DFT results

At the r2SCAN meta-GGA level, triclinic Mo2Ni5Ir2 in P-1 shows a real part of the dielectric function at 633 nm of -1.2 and an Im(ε) at 633 nm of 39.
According to r2SCAN meta-GGA, tetragonal LaPt3As in P4/nmm has a real part of the dielectric function at 633 nm of 1.8 and an Im(ε) at 633 nm of 18.
At the r2SCAN meta-GGA level, Ba2Pt6CuSi in R-3m shows a real part of the dielectric function at 633 nm of -0.84 and an Im(ε) at 633 nm of 20.
At the r2SCAN meta-GGA level, tetragonal BaPdCuGe2 in I-4m2 shows a real part of the dielectric function at 633 nm of -4.8 and an Im(ε) at 633 nm of 15.
At the r2SCAN meta-GGA level, La2GaAl3 in Pmm2 shows a real part of the dielectric function at 633 nm of 4.6 and an Im(ε) at 633 nm of 16.
At the r2SCAN meta-GGA level, orthorhombic CaLaGe2 in Amm2 shows a real part of the dielectric function at 633 nm of 10 and an Im(ε) at 633 nm of 13.
At the r2SCAN meta-GGA level, tetragonal Ca2Au4Zn3In in P-4m2 shows a real part of the dielectric function at 633 nm of -19 and an Im(ε) at 633 nm of 12.
According to r2SCAN meta-GGA, orthorhombic SrPdCuAl5 in Imm2 has a real part of the dielectric function at 633 nm of 1.2 and an Im(ε) at 633 nm of 25.
According to r2SCAN meta-GGA, orthorhombic Zr6Rh5Au in Immm has a real part of the dielectric function at 633 nm of -6.0 and an Im(ε) at 633 nm of 9.4.
According to r2SCAN meta-GGA, orthorhombic Mg2Rh3In3 in Immm has a real part of the dielectric function at 633 nm of -0.59 and an Im(ε) at 633 nm of 18.
At the r2SCAN meta-GGA level, Mg2AgAl in Amm2 shows a real part of the dielectric function at 633 nm of -23 and an Im(ε) at 633 nm of 27.
According to r2SCAN meta-GGA, WC-type chromium monocarbide has a real part of the dielectric function at 633 nm of 17 and an Im(ε) at 633 nm of 35.